Simulation summary

ScSe (space group I4/mmm), Br replacing Se (Br(Se)), -1.6% (001) epitaxial strain, dopant fraction 1/16 / r2SCAN meta-GGA / density of states within about 0.4 eV of the Fermi level 0.592 states/eV per atom
MoNbS₃Se (space group P3m1), Cl replacing S (Cl(S)) (site 2 of 6), x_Cl = 5.56% / optB88-vdW / density of states within about 0.4 eV of the Fermi level 0.478 states/eV per atom
Al₅As₃GaN₃ (space group P3m1), neutral interstitial N (Nᵢ), 48-atom supercell / r2SCAN meta-GGA / density of states within about 0.4 eV of the Fermi level 0.133 states/eV per atom
CaFeOS (space group P6₃mc), neutral Fe vacancy defect (Vac(Fe)), 32-atom supercell / GGA-PBEsol (remark: not the ground state) / density of states within about 0.4 eV of the Fermi level 0.554 states/eV per atom / spin polarisation near the Fermi level -62.64 % / net spin moment of the cell 29.27 μB / largest spin moment on one atom 2.991 μB
AsCuNa (space group P6₃/mmc), Ti replacing Na (Ti(Na)), 1-in-8 replacement / GGA-PBEsol (remark: doubtful) / density of states within about 0.4 eV of the Fermi level 0.451 states/eV per atom
FeNi₂Pt₂Y (space group Amm2) / DFT-LDA / density of states within about 0.4 eV of the Fermi level 1.054 states/eV per atom / spin polarisation near the Fermi level -26.96 % / largest spin moment on one atom 2.438 μB
Al₃CuHf₂ (space group Cm) / GGA-PBE / density of states within about 0.4 eV of the Fermi level 0.373 states/eV per atom
ClHOTi (space group Pmm2), Te replacing Cl (Te(Cl)), x_Te = 25% / r2SCAN meta-GGA / density of states within about 0.4 eV of the Fermi level 0.287 states/eV per atom / spin polarisation near the Fermi level 64.83 % / net spin moment of the cell 6.322 μB / largest spin moment on one atom 1.350 μB
SnGe3S5Se3 (space group Cm) / GGA-PBEsol (remark: doubtful) / density of states within about 0.4 eV of the Fermi level 0.185 states/eV per atom
CoLaO₃ (space group R-3c), Ni replacing Co (Ni(Co)), 1-in-8 replacement / GGA-PBEsol (remark: doubtful) / density of states within about 0.4 eV of the Fermi level 0.568 states/eV per atom / spin polarisation near the Fermi level -47.50 %
CaPt₅ (space group P6/mmm) / revPBE / density of states within about 0.4 eV of the Fermi level 0.714 states/eV per atom
MoS₂Se₂Ta (space group P-6m2), Fe replacing Mo (Fe(Mo)), (0001) biaxial strain ε∥ = -3% (ordered-cell indexing), 1 of 4 sublattice sites / PBE+D3(BJ) / density of states within about 0.4 eV of the Fermi level 0.600 states/eV per atom / spin polarisation near the Fermi level 13.49 % / net spin moment of the cell 1.191 μB / largest spin moment on one atom 1.538 μB
Fe (space group I4/mmm), Co on a lattice site (Co(Fe)), 1-in-32 replacement / AM05 / density of states within about 0.4 eV of the Fermi level 1.409 states/eV per atom / spin polarisation near the Fermi level 2.18 % / net spin moment of the cell 1.675 μB / largest spin moment on one atom 1.687 μB
HfMoN₂ (space group P-6m2), neutral interstitial O atom (Oᵢ), 36-atom supercell / GGA-PBEsol / density of states within about 0.4 eV of the Fermi level 0.452 states/eV per atom
hcp Hf (space group P6₃/mmc), neutral interstitial H atom (Hᵢ), 36-atom supercell / GGA-PBEsol / density of states within about 0.4 eV of the Fermi level 0.884 states/eV per atom
Se₄VW, nanosheet / PW91 (remark: doubtful) / density of states within about 0.4 eV of the Fermi level 0.475 states/eV per atom / spin polarisation near the Fermi level -16.02 %